formula & symmetry & method & mixing energy relative to Zr$_2$N$_2$O and Ti$_2$N$_2$O in the I4/mmm structure [meV atom⁻¹] \\
\hline
ordered Zr$_{0.5}$Ti$_{1.5}$N$_2$O & #38 & LDA & 24.07 \\